Q: What does RPBE on r²SCAN geometries give for titanium impurity atoms dissolved in ZrN [Fm-3m, no. 225] (rich conditions defined by equilibrium with the elemental solids or by vacancy formation energies falling to zero, other intermetallic or compound phases disregarded) (remark: not checked against measurements)?
A: The Q<sub>int</sub> (equilibrium, Zr-rich, from the most stable site) is 8.65 eV and the Q<sub>int</sub> (equilibrium, N-rich, from the most stable site) is 10.62 eV.

Q: What does HSE06 hybrid DFT give for a near-interface Ga vacancy with added H in an amorphous SiO<sub>2</sub>/amorphous InGaZnO<sub>4</sub> stack (2.6 angstroms inside the InGaZnO<sub>4</sub> (amorphous) from interface 1) (remark: one site in one model; a metastable level; the glass itself may hold the carrier; includes a wider rearrangement of the stack; this method missed its lab check)?
A: The 0/-1 trap level above the valence band edge of amorphous InGaZnO<sub>4</sub> is 1.79 eV.

Q: What does ωB97M-V/SMD//B3LYP-D4 give for the second intermediate in the aqueous cleavage of the Ge-O bond of Ge(OH)2F-OSiH3 (a cluster model of SiGe's oxide) by HF with H3O⁺ (3 further explicit waters, etchant at 1 mol/L, its parts already together, associative path; at this point: adduct)?
A: The Ge–O(leaving group) Wiberg bond index is 0.74, the charge of the central Ge in Knizia's intrinsic atomic orbital scheme is 1.85 e and the IAO-derived partial atomic charge on the O being displaced is -0.98 e.

Task: estimate the r²SCAN on r²SCAN+rVV10 geometries result for a surface Rh atom (bonded to 9 Rh, and to W of the adsorbate; level with the adsorbate-free surface's top heavy atom) beside reacted WCl6 (split into Cl5W (on Rh) and Cl (on Rh)) on bare Rh(111) (coverage 1.01 per nm²) (remark: other products may be lower).
Answer: Bader charge on Rh in the ground state -0.11 e and Bader charge on core-ionised Rh, counting the hole's positive charge -0.21 e

Task: estimate the r²SCAN+rVV10 result for one Ne atom in amorphous Nb2O5 (at one cell's lowest site, centred 2.75 Å from the nearest atom of the undisturbed glass, closest contact Ne to O 2.81 Å, at rest) (remark: a learned potential made the glass).
Answer: highest harmonic frequency of the guest (host atoms fixed) 130 1/cm, 2nd highest harmonic eigenfrequency of the guest with the glass immobilised 90 1/cm and harmonic vibrational frequency of the guest's 3rd highest mode with the glass atoms frozen 70 1/cm

Q: What does harmonic transition-state theory on optB88-vdW//rev-vdW-DF2 give for the surface reaction Mo(NH<sub>2</sub>)Cl<sub>2</sub>(ads) → Mo(NH<sub>2</sub>)Cl(ads) + Cl(ads) on the Mo/N-terminated (001) plane of β-Mo<sub>2</sub>N (remark: the same calculation in rev-vdW-DF2 missed its lab check on barriers; the program warned about an electronic state)?
A: The log10 of the reverse reaction rate per site in s⁻¹ at unit coverages and 300 °C is 10.2.

Q: What does HSE06-D3(BJ)//r²SCAN+rVV10 give for the reaction [C5H7O2]* + Mo(C6H6)2 → [C5H7O2]Mo(C6H6)* + C6H6 at a full inhibitor layer of acetylacetone (enol) (bound by Hacac + NH2* → C5H7O2* + NH3; 3.4 per nm²) on amorphous Si3N4 with 4.3 NH2 and 4.3 NH per nm² (1.16 nm² cell) (remark: not checked against measurements; a structure isn't fully relaxed; from a constrained structure, not a true saddle; its edge-sharing tetrahedra may be unusually reactive; one patch of a glass that a learned potential made; the slab has a lower form; the top may be a constrained point on the way into the layer)?
A: The apparent barrier (transition state vs. separated reactants) is 1.34 eV.

Task: estimate the G0W0@r²SCAN + r²SCAN relaxation energies result for a Si atom occupying an O lattice site in rhombohedral YOF [R-3m, no. 166] (remark: a charge may not be stable; the carriers may be the host's own; the host's gap may be too narrow; the carriers probably lie mostly on the host's atoms; not converged with the cell's size; not checked against measurements).
Answer: (-3/-2) triple acceptor level above the valence band 7.28 eV

Task: estimate the DD-RSH-CAM result for interstitial Ta in macedonite (PbTiO<sub>3</sub>) (remark: a lower state may be missing; a less sure level; an unsure finite-size correction; the guest may have taken a host atom's site; this method missed its lab check on levels).
Answer: emission FWHM at 300 K for hole capture in charge state +4 0.68 eV

Task: estimate the r²SCAN+rVV10//rev-vdW-DF2 result for Al(C<sub>2</sub>H<sub>5</sub>)Cl<sub>2</sub> adsorbed at the Al-terminated γ-TiAl(110) surface (remark: the same calculation in rev-vdW-DF2 missed its lab check on binding energies; the slab's lower magnetic state isn't used).
Answer: free energy of adsorption with harmonic vibrational contributions at 200 °C and 10 Pa -0.60 eV, free energy of adsorption with harmonic vibrational contributions at 300 °C and 10 Pa -0.33 eV and free energy of adsorption with harmonic vibrational contributions at 400 °C and 10 Pa -0.07 eV

Task: estimate the LAK on r²SCAN geometries result for an O atom (bonded to 1 In, 1 Ga and 1 Zn at 1.82 to 2.03 Å) in amorphous InGaZnO<sub>4</sub> quenched at 3 K/ps (sample 2, generated by quenching, no defect introduced) (remark: such values missed their lab check; a learned potential made the glass).
Answer: ¹⁷O quadrupole coupling constant (C_Q) 4.96 MHz

Q: What does r²SCAN+rVV10 give for a short-circuited Pt(001)/PbTiO<sub>3</sub>(001)/Pt(001) capacitor with a tetragonal P4mm film (17 cation planes thick, ending in PbO, at -2% biaxial strain, fcc Pt strained to fit the film, abrupt single-domain model, planes counted from the interface that the polarization points away from) (remark: not checked against measurements)?
A: The local cation–anion polar displacement normal to the interface at cation plane 7 is 0.60 Å, the local cation–anion polar displacement normal to the interface at cation plane 8 is 0.43 Å, the local cation–anion polar displacement normal to the interface at cation plane 9 is 0.59 Å, the local cation–anion polar displacement normal to the interface at cation plane 10 is 0.43 Å, the local cation–anion polar displacement normal to the interface at cation plane 11 is 0.59 Å and the local cation–anion polar displacement normal to the interface at cation plane 12 is 0.43 Å.

Task: estimate the r²SCAN+rVV10 result for the reaction Mo(CO)6 → Mo(CO)5* + CO* at a full inhibitor layer of N,N-dimethylaniline (bound by PhNMe2 → C8H10N* + ½ H2; 2.0 per nm²), less one molecule per cell, on bare W(110) (1.48 nm² cell) (remark: not checked against measurements; from a constrained structure, not a true saddle; other bonds change too).
Answer: apparent barrier (transition state vs. separated reactants) -5.39 eV and increase in TS energy caused by the inhibitor, relative to the uninhibited surface, each at its best site 0.21 eV

Task: estimate the unimolecular rate theory on ωB97M-V//PBE0-D3(BJ) result for gaseous NbF4 (10 Pa in 100 Pa N<sub>2</sub>) (remark: this method missed its lab check on main-group rates; a ground state's spin is unsure).
Answer: log10 of the upper limit to the total single-step unimolecular decomposition rate in s⁻¹ at 100 °C -59.8, log10 of the upper limit to the total single-step unimolecular decomposition rate in s⁻¹ at 200 °C -43.6, log10 of the upper limit to the total single-step unimolecular decomposition rate in s⁻¹ at 300 °C -33.2 and log10 of the upper limit to the total single-step unimolecular decomposition rate in s⁻¹ at 400 °C -26.0

Task: estimate the r²SCAN+rVV10 result for the reaction Zr(NMe2)4 → Zr(NMe2)3* + NMe2* (Zr(NMe2)4 = tetrakis(dimethylamido)zirconium) on clean (0001) facet of Ru (1.01 nm² of surface per supercell) (remark: not checked against measurements).
Answer: reaction energy with the products still adsorbed, referenced to the separated reactants -4.07 eV

Task: estimate the r²SCAN with HSE06 band edges result for interstitial Ru in wurtzite BeO (remark: a lower state may be missing; a charge may not be stable; a further charge may be stable; the carriers may be the host's own).
Answer: maximum stable charge state 5 e

Task: estimate the PBE0-D3(BJ)//ωB97X-D3(BJ) result for the homogeneous gas reaction MoOCl<sub>4</sub> + BCl<sub>3</sub> → Mo(BCl<sub>2</sub>O)Cl<sub>5</sub> (addition route) (remark: not checked against measurements).
Answer: relative enthalpy ΔH of the singlet TS in step 2 of 2 at 298 K (separated reactants as zero) 31.0 kJ mol⁻¹

Task: estimate the ωB97M-V//r²SCAN+rVV10 result for H2O adsorbed on a full inhibitor layer of (dimethylamino)trimethylsilane (bound by SiMe3(NMe2) + H* → SiC3H9* + C2H7N; 2.8 per nm²) on amorphous SiO2 with 4.1 OH per nm² (1.45 nm² cell) (remark: r2SCAN+rVV10 missed its lab check on layers' densities and losses; one patch of a glass that a learned potential made; the slab has a lower form).
Answer: adsorption energy for molecular (undissociated) adsorption, negative if favourable -0.54 eV

Q: What does rev-vdW-DF2 give for the reaction BHOC(CF3)(CHC(CF3)(O))* → hfac* + BH* on Cu(111) (hfac: hexafluoroacetylacetonate) (remark: this method missed its lab check)?
A: The barrier height from the adsorbed reactant to the transition state is 1.14 eV.

Q: What does ωB97M-V//ωB97X-D3(BJ) give for the gas-phase dissociation Hhfac⁺ → CF3C(OH)CC(O)CF3 + H⁺ (parent molecule: hexafluoroacetylacetone (enol)) (remark: not checked against measurements)?
A: The D(0 K) is 8.39 eV.

Task: estimate the LAK ΔSCF on r²SCAN geometries result for an O atom (of a hydroxyl; neighbours Ga at 1.88 Å (which has 4 O), In at 2.14 Å (5 O); H at 1.007 Å; 1.01 Å from the defect) at interstitial H (charge +1; as a hydroxyl; nearest metals Ga at 2.4 Å, In at 2.7 Å, In at 2.7 Å, Ga at 3.0 Å and Zn at 3.3 Å) in amorphous 1:3:2 indium-gallium-zinc oxide (remark: a learned potential made the glass; without the cell's charged background, about 0.2 eV higher per unit of positive charge).
Answer: E<sub>B</sub>(O 1s) − ⟨E<sub>B</sub>(O 1s, defect-free film)⟩ 1.34 eV

Task: estimate the DFT-LDA result for Ba-substituted perovskite SrTiO<sub>3</sub> (4 Ba on Sr sites per 8 formula units) (one quasi-random cell, (001) film clamped to the lattice of LaNiO3, space group P42mc) (remark: not checked against measurements; functionals give different forms of the perovskite cell; for one orientation of the dopants).
Answer: ΔE<sub>strain</sub> relative to the unstrained structure 152.7 meV per formula unit, average in-plane stress σ<sub>avg</sub> (> 0 for tension) -10.5 GPa and applied in-plane strain ε<sub>∥</sub> (biaxial, tensile > 0) -3.65 %

Task: estimate the LAK on r²SCAN geometries result for an O atom (bonded to 2 In, 1 Ga and 1 Zn; 2.92 Å from the defect) at an O vacancy holding two H (charge +2; as one H on metal and a hydroxyl; the missing O was bonded to 2 In, 1 Ga and 1 Zn; nearest metals In at 2.0 Å, In at 2.2 Å, Ga at 2.2 Å, Zn at 2.9 Å and Ga at 3.4 Å) in amorphous 3:1:2 indium-gallium-zinc oxide (remark: such values missed their lab check; a learned potential made the glass).
Answer: ¹⁷O quadrupole coupling constant (C_Q) 3.31 MHz

Task: estimate the RPBE ΔSCF on r²SCAN+rVV10 geometries result for a surface Mo atom (bonded to 10 Mo, and to Al of the adsorbate; 0.1 Å above the adsorbate-free surface's top heavy atom; one of 2 alike) beside intact adsorbed AlMe2Cl on bare Mo(110) (coverage 0.89 per nm²) (remark: its lab check passed, but had no case like this; at best metastable, as a reacted form is lower).
Answer: E<sub>B</sub>(Mo 3d5/2) (E<sub>F</sub> = 0, calibrated to one experimental line) 227.74 eV and Mo 3d5/2 binding energy shift relative to the substrate peak -0.15 eV

Q: What does harmonic transition-state theory on optB88-vdW//rev-vdW-DF2 give for the reaction Al(CH3)(Cp)* → Al(CH3)* + (Cp)* on Al-terminated RuAl(100) (remark: the same calculation in rev-vdW-DF2 missed its lab check on barriers)?
A: The decadic logarithm of the forward rate coefficient in s⁻¹ at 200 °C is 8.4, the decadic logarithm of the forward rate coefficient in s⁻¹ at 300 °C is 9.4, the decadic logarithm of the forward rate coefficient in s⁻¹ at 400 °C is 10.1 and the log10 of the reverse reaction rate per site in s⁻¹ at unit coverages and 300 °C is 11.1.

Task: estimate the HSE06 ΔSCF on r²SCAN+rVV10 geometries result for a Cl atom (bonded to Hf; accepting an H bond from N; one of 4 alike) of intact adsorbed HfCl4 on AlN(0001) with its top Al layer fully capped by NH<sub>2</sub> and NH<sub>3</sub> in a 3:1 ratio (θ = 1.00 nm⁻²) (remark: its lab check passed, but had no case like this; the slab has an unscreened polarization field; the slab's own field lowers the top's lines by roughly 0.55 eV against the substrate's).
Answer: Cl 2p3/2 binding energy (referenced to the vacuum level of the adsorbate-free surface, calibrated to one measured line) 201.44 eV

Q: What does rev-vdW-DF2 give for Ni(CH3N(CH3)CH2C(CH3)O)(dmap) adsorbed on Al/Ni-terminated NiAl(110) (dmap: 1-dimethylamino-2-propoxide) (remark: this method missed its lab check)?
A: The E<sub>form</sub> (ref. Ni(s), CH<sub>4</sub>(g), H<sub>2</sub>O(g), NH<sub>3</sub>(g), H<sub>2</sub>(g)) is 7.50 eV.

Task: estimate the CCSD(T)//PBE0-D3(BJ) result for the gas-phase reaction SiMe3(OEt) + HF → SiMe2F(OEt) + CH4 (remark: not checked against measurements; the barrier from the reactants' complex may be much higher).
Answer: H<sub>TS</sub> − ΣH(separated reactants) at 298 K, one step 138.4 kJ mol⁻¹

Task: estimate the B2GP-PLYP-D3(BJ)//ωB97X-D3(BJ) result for the gas-phase dissociative ionization e⁻ + Si(nPr)F3 → SiF3 + nPr⁺ (rearranged) + 2 e⁻ (remark: not checked against measurements).
Answer: 0 K thermochemical threshold energy 11.31 eV

Q: What does ωB97M-V/SMD//B3LYP-D4 give for the aqueous cleavage of the Si-N bond of Si(OH)3-N(SiH3)2 (a cluster model of silicon nitride) by F⁻ (3 further explicit waters, etchant at 1 mol/L, associative path) (remark: this method missed its lab check)?
A: The electronic energy of the entrance-channel complex relative to the separated-reactant asymptote is -62.7 kJ mol⁻¹, the electronic energy of transition state 1 (silicon–fluorine bond formation) referenced to the infinitely separated reactants is -43.7 kJ mol⁻¹, the ΔE<sub>el</sub> (separated reactants → INT1 adduct) is -60.7 kJ mol⁻¹, the E<sub>el</sub>(TS2, H transfer) − E<sub>el</sub>(separated reactants) is 2.4 kJ mol⁻¹, the electronic energy of the addition intermediate Int2 relative to the separated-reactant asymptote is -5.5 kJ mol⁻¹ and the electronic energy of transition state 3, where the silicon–nitrogen bond breaks and hydrogen is transferred, relative to infinitely separated reactants is -2.9 kJ mol⁻¹.

Q: What does HSE06 ΔSCF on r²SCAN+rVV10 geometries give for an O atom (in HO2; bonded to O, and to 2 Zr of the surface) of reacted H2O2 (split into HO2 (on Zr) and H (on O)) on bare (-111) surface of monoclinic ZrO<sub>2</sub> (θ = 0.75 nm⁻²) (remark: its lab check passed, but had no case like this; other products may be lower; less sure, as electrons probably drifted into a level that the hole pulls down)?
A: The O 1s binding energy (referenced to the vacuum level of the adsorbate-free surface, calibrated to one measured line) is 537.32 eV and the O 1s binding energy shift relative to the substrate peak is 2.14 eV.

Task: estimate the r²SCAN + SOC + Boltzmann transport with a constant relaxation time result for Chevrel-phase NaMo<sub>6</sub>Se<sub>8</sub> (structure optimized with r2SCAN) (remark: the same calculation in r2SCAN missed its lab check on Hall coefficients for a constant mean free path).
Answer: ordinary R<sub>H</sub> (B ∥ a, B → 0, 295 K) 16.6 ×10⁻¹⁰ m³/C, R<sub>H</sub> (ordinary, B → 0, B ∥ c, T = 295 K, negative if electron-like) 9.84 ×10⁻¹⁰ m³/C and ordinary Hall coefficient R<sub>0</sub> in the weak-field limit at 295 K, averaged over directions (negative for electron-like carriers) 14.3 ×10⁻¹⁰ m³/C